Calculated properties

When hexagonal Co<sub>3</sub>PtN (space group P6<sub>3</sub>/mmc) is calculated with r2SCAN, the volume is 11.0 Å³/atom.
We ran HSE06 on tetragonal SrBe<sub>2</sub>P<sub>2</sub> (space group I4/mmm) and found that its calculated band gap is 1.32 eV.
When trigonal CaBe<sub>2</sub>As<sub>2</sub> (space group P-3m1) is calculated with r²SCAN+rVV10, the density is 3.95 g/cm³, the energy above competing phases is -116 meV/atom and the cohesive energy is 3.99 eV/atom.
When cubic Cs<sub>2</sub>CrSnCl<sub>6</sub> (space group Fm-3m) is calculated with PBE, the volume is 30.4 Å³/atom.